Calculated properties

crystal  space group  method  stiffness matrix element C44 [GPa]  stiffness matrix element C55 [GPa]  stiffness matrix element C66 [GPa]
DyWB4  No. 55  r2SCAN  219  217  222